Simulation summary

We ran PBEsol on r2SCAN geometries on one impact of a neutral 25 eV Xe atom on Si(100)-2×1 fully covered by F-Si-Si-F dimers (polar angle 0°, aim 0.1 Å from highest Si, trajectory clearing F at 1.5 Å above the top by 0.59 Å and Si at the top by 0.10 Å, T_slab = 0 K, at F_max on the projectile) (remark: not checked against measurements; one trajectory, not a mean) and found that its E_pot relative to the resting slab plus the isolated projectile is 4.02 eV.
When one impact of a neutral 50 eV Ar atom on β-Si3N4(0001) with 6.0 F and 6.0 NH per nm² (incident along the normal, on a line that passes 0.15 Å from H 0.7 Å above the top and 0.52 Å from N 0.2 Å below the top, slab at 0 K, at the moment of the greatest force on the projectile) is calculated with RPBE on r2SCAN geometries (remark: not checked against measurements; one trajectory, not a mean), the E_pot relative to the resting slab plus the isolated projectile is 12.17 eV.